## CuAl2-type FeGe<sub>2</sub>
PBEsol+DMFT results
largest lasting moment of a d shell in the paramagnet: 0.930 μB
largest instantaneous moment of a d shell: 1.900 μB
mass enhancement of the quasiparticles: 2.591

## tetragonal Li<sub>2</sub>InAlSe<sub>4</sub> [I-4]
HISS results
elastic Debye temperature: 245.4 K